Calculations on a vacancy on the O sublattice in monoclinic zirconium(IV) oxide (Wyck. 4e, frac. coords [0.43, 0.17, 0.66]) with r2SCAN with HSE06 band edges (remark: further charges may be stable) yield a transition level above valence band (+2/+1) of 3.55 eV, a transition level below conduction band (+2/+1) of 1.65 eV, a transition level above valence band (+1/0) of 4.08 eV and a transition level below conduction band (+1/0) of 1.13 eV.

With DFT-r2SCAN, we obtain for the C15 Fe2Hf(111) surface (space group Fd-3m, cubic) (top layer a half-occupied layer of Hf, then Fe) a work function of 3.88 eV.